Calculated properties

## Pd7Sc2Nb12Mo8Se8S32(0001) surface (R3m)
BEEF-vdW, on RPBE's structures results
O adsorption energy (BEEF-vdW): 2.67 eV
OOH adsorption energy (BEEF-vdW): 4.82 eV
oxygen adsorption energy minus OOH adsorption energy calculated with the BEEF-vdW functional: -2.15 eV